According to r2SCAN+rVV10, the (21-30) surface of hexagonal antiperovskite Ba3SbN (P63/mmc) (remark: perhaps lowered by a distortion) has a surface energy per unit area of 0.67 J/m2. At the r2SCAN level, the (10-10) surface of V2AlC MAX phase (P63/mmc) shows a surface energy per unit area of 2.31 J/m2. At the r2SCAN+rVV10 level, the (310) face of K2AuP (potassium gold phosphide) (Cmcm, No. 63) shows a surface energy per unit area of 0.62 J/m2. According to r2SCAN, the (211) face of LaFe9Si4 (lanthanum iron silicide) (I4/mcm, No. 140) has a surface energy per unit area of 1.96 J/m2. At the r2SCAN level, the (111) face of La5Ge6 (lanthanum germanide) (Cmmm, No. 65) shows a surface energy per unit area of 0.75 J/m2. According to r2SCAN, an ordered W0.875Mo0.125(10-14) slab (R-3m, No. 166) has a surface energy per unit area of 3.65 J/m2. At the r2SCAN level, the (210) face of Y3Ir4Ge13 (yttrium iridium germanide) (Pm-3n, No. 223) (remark: perhaps lowered by a distortion) shows a surface energy per unit area of 1.09 J/m2. According to r2SCAN, an intermetallic Y3Ag(111) slab (Pnma, No. 62) has a surface energy per unit area of 1.17 J/m2. According to r2SCAN, the (10-2) face of CaAgF5 (calcium silver fluoride) (P-1, No. 2) (remark: may be polar) has a surface energy per unit area of 0.40 J/m2. At the r2SCAN level, the (11-23) face of TiVO3 (titanium vanadium oxide) (R3c, No. 161) shows a surface energy per unit area of 1.63 J/m2. At the r2SCAN level, the (001) surface of MnPd15Sn4 (P4/mmm) shows a surface energy per unit area of 1.48 J/m2. At the r2SCAN level, the (011) surface of TaCoNi2 (Amm2) shows a surface energy per unit area of 2.58 J/m2.